{"compound": "Y2AgAu2", "space_group": "I4/mmm", "method": "PBEsol, Reuss's bound at 300 K", "B_R (300 K, PBEsol) [GPa]": 84.3}
{"compound": "Na₂CuAs", "space_group": "Cmcm", "method": "DFT (r2SCAN)", "remark": "without LO-TO splitting", "highest optical phonon frequency at Γ [cm^-1]": 296}
{"compound": "LiMoIr₆", "space_group": "Pmm2", "method": "DFT (r2SCAN)", "ρ_calc [g/cm³]": 18.52, "ΔE vs. competing phases [meV atom⁻¹]": 84, "cohesive energy per atom [eV atom⁻¹]": 6.44, "total density of states (TDOS) at E_F [per eV per atom]": 0.73}
{"compound": "SrCu₂Al", "space_group": "R-3m", "method": "DFT (r2SCAN)", "V/N [A^3/atom]": 21}
{"compound": "GeAsTe", "space_group": "P3m1", "method": "DFT (r2SCAN)", "magnetic moment [Bohr magnetons per atom]": 0.0}
{"compound": "CrIr", "space_group": "P4/mmm", "method": "time-dependent r²SCAN", "energy loss at the strongest EEL peak by time-dependent density functional theory [eV]": 29.0}
{"compound": "PbSb2O6-type strontium metaantimonate", "space_group": "P-31m", "method": "r²SCAN+rVV10, averaged at 300 K", "average effective mass of holes [m₀]": 5.02}
{"compound": "AlGeSe", "space_group": "P-3m1", "method": "derived from a calculation of effective masses (r²SCAN on HSE06+D3's structure, without spin-orbit coupling)", "average in-plane hole effective mass (r2SCAN) [m₀]": 0.26}
{"compound": "SrPrTeBr3", "space_group": "P4mm", "method": "r²SCAN+rVV10", "V/N [A^3/atom]": 30}
{"compound": "scandium carbodiimide (Sc₂(CN₂)₃)", "space_group": "C2/m", "method": "hybrid DFT (HSE06)", "calculated E_g (direct) [eV]": 4.35}
{"compound": "SbOBr", "space_group": "P21", "method": "r²SCAN+D4", "V/N [A^3/atom]": 22}
{"compound": "Ge₂ICl₇", "space_group": "Cm", "method": "r²SCAN+D4", "E_f [eV atom⁻¹]": -1.0}
{"compound": "BaSr2Sb2", "space_group": "P-3m1", "method": "hybrid DFT (HSE06)", "calculated band-gap energy [eV]": 1.6}
{"compound": "inverse perovskite La₃InN", "method": "anisotropic Eliashberg theory in PBEsol", "anisotropic Eliashberg T_c [K]": 0.2}
{"compound": "LuAuTe₂", "space_group": "P-42₁m", "method": "r²SCAN+rVV10", "lowest zone-centre optical mode frequency [cm^-1]": 17, "phonon ω_max [cm^-1]": 168}
{"compound": "PbTeI₆", "space_group": "R-3", "method": "rev-vdW-DF2", "E_f [eV atom⁻¹]": -0.3}
{"compound": "NaPdTe", "space_group": "P4/nmm", "method": "DFT (r2SCAN)", "E_f [eV atom⁻¹]": -0.6}
{"compound": "Ti₄RhC₃", "space_group": "R-3m", "method": "a learned potential, which relaxed it where DFT didn't", "V (MLIP-relaxed) [A^3/atom]": 11.35, "ΔE_f (MLIP-only relaxation) [eV atom⁻¹]": -0.837, "energy above hull after MLIP-only relaxation [meV atom⁻¹]": 42}
{"compound": "Ac₂Ni₂I", "space_group": "R-3m", "method": "DFT-PBE", "E_f [eV atom⁻¹]": -0.7}
{"compound": "MoGe2", "space_group": "Pnma", "system": "element: Ge", "method": "PBEsol, harmonic", "lowest zone-centre optic phonon wavenumber calculated with PBEsol (negative when imaginary) [cm^-1]": 110, "highest Γ-point phonon frequency without LO-TO splitting (PBEsol) [cm^-1]": 301, "lowest cell-doubling zone-boundary phonon frequency from PBEsol (imaginary frequencies given as negative) [cm^-1]": 71, "PBEsol frequency of the most unstable phonon mode (negative, or 0 if no mode is unstable) [cm^-1]": 0, "maximum phonon frequency (PBEsol) [cm^-1]": 315, "mean vibrational frequency calculated with the PBEsol functional [cm^-1]": 202}
{"compound": "ThSeS", "space_group": "Pnma", "system": "gap: HSE06, wavelength: 589, thickness: 500", "method": "r²SCAN with independent particles and HSE06's gap", "high-frequency dielectric constant ε_∞ in the independent-particle approximation": 8.83}
{"compound": "PbSnBr₂", "space_group": "R-3m", "method": "hybrid DFT (HSE06)", "calculated band-gap energy [eV]": 0.0}
{"compound": "LaAu₄", "space_group": "I4/mmm", "method": "DFT (r2SCAN)", "E_f [eV atom⁻¹]": -0.6}
{"compound": "Na₆Nb₃SbO₄(PO₄)₆", "space_group": "P1", "method": "at 0 K, r²SCAN", "largest component of the clamped Pockels tensor [pm/V]": 18.68, "clamped Pockels figure of merit n³r maximised over direction [pm/V]": 116.2, "maximum clamped n³r/ε (ε along the applied field) [pm/V]": 6.59}